Computed values

## C2H7NO2S (P21/c)
r2SCAN+rVV10 results
electron occupation of the 2p subshell per nitrogen atom: 4.1
N 2p-band center vs. VBM (occupied states): -4.21 eV
electron occupation of the 3p subshell per sulfur atom: 1.5
S 3p-band center vs. VBM (occupied states): -6.33 eV

## Th2OsInPb (P21/m, no. 11)
r2SCAN meta-GGA results
electron occupation of the 5s subshell per indium atom: 1.1
DOS-weighted average of E − E_F over occupied In 5s states: -5.58 eV
electron occupation of the 5p subshell per indium atom: 1.9
DOS-weighted average of E − E_F over occupied In 5p states: -2.97 eV
electron occupation of the 6s subshell per lead atom: 1.6
DOS-weighted average of E − E_F over occupied Pb 6s states: -8.43 eV

## BaLaMnO4 (Pnma, no. 62)
r2SCAN+U results
electron occupation of the 5p subshell per barium atom: 5.9
Ba 5p-band center vs. VBM (occupied states): -11.53 eV
electron occupation of the 5d subshell per lanthanum atom: 1.2
La 5d-band center vs. VBM (occupied states): -3.10 eV
electron occupation of the 4f subshell per lanthanum atom: 0.2
La 4f-band center vs. VBM (occupied states): -2.14 eV

## C10H8Br2N2Zn (C2/c, no. 15)
r2SCAN+rVV10 results
electron occupation of the 2p subshell per carbon atom: 2.8
C 2p-band center vs. VBM (occupied states): -5.15 eV
electron occupation of the 4p subshell per bromine atom: 5.7
Br 4p-band center vs. VBM (occupied states): -0.97 eV

## Y3CuAu2 (P-3m1, no. 164)
r2SCAN meta-GGA results
electron occupation of the 4d subshell per yttrium atom: 2.2
DOS-weighted average of E − E_F over occupied Y 4d states: -2.39 eV
electron occupation of the 3d subshell per copper atom: 9.7
DOS-weighted average of E − E_F over occupied Cu 3d states: -2.97 eV
electron occupation of the 5d subshell per gold atom: 9.6
DOS-weighted average of E − E_F over occupied Au 5d states: -5.14 eV

## LaPdZn2Ga (Imm2, no. 44)
r2SCAN meta-GGA results
electron occupation of the 3d subshell per zinc atom: 9.9
DOS-weighted average of E − E_F over occupied Zn 3d states: -7.38 eV
electron occupation of the 4s subshell per gallium atom: 1.3
DOS-weighted average of E − E_F over occupied Ga 4s states: -6.64 eV
electron occupation of the 4p subshell per gallium atom: 2.8
DOS-weighted average of E − E_F over occupied Ga 4p states: -2.37 eV

## Fr2NiCl5 (P4/mmm, no. 123)
r2SCAN+U+rVV10 results
electron occupation of the 3d subshell per nickel atom: 8.2
Ni 3d-band center vs. VBM (occupied states): -3.22 eV
electron occupation of the 3p subshell per chlorine atom: 5.6
Cl 3p-band center vs. VBM (occupied states): -1.34 eV

## Ga2AlCrS6 (C2/c, no. 15)
r2SCAN meta-GGA results
electron occupation of the 3p subshell per sulfur atom: 4.7
S 3p-band center vs. VBM (occupied states): -2.96 eV